| crystal | system | method | remark | result |
|---|---|---|---|---|
| Si40C44H60 model of a-SiC:H at 42 at% H | one CO2 molecule | r2SCAN on r2SCAN+rVV10 geometries | not checked against measurements; the glass is a bond-switching model; for the intact gas, which may also react with the glass | solution energy at the most stable site (relative to the free gas, negative if bound, median of 5 cells) 0.13 eV |
| amorphous SiO2 of low density | one H2 molecule | r2SCAN+rVV10 | not checked against measurements; the glass is a bond-switching model | solution energy at the most stable site (relative to the free gas, negative if bound, median of 5 cells) -0.11 eV; zero-point-corrected solution energy at the lowest-energy site (gas-phase reference, negative when bound, median over 5 cells) -0.06 eV |
| hydrogenated amorphous carbon with 36 atomic percent hydrogen (simulated as C96H54) | one N2 molecule | r2SCAN on r2SCAN+rVV10 geometries | not checked against measurements; the glass is a bond-switching model; for the intact gas, which may also react with the glass | solution energy at the most stable site (relative to the free gas, negative if bound, median of 5 cells) -0.04 eV |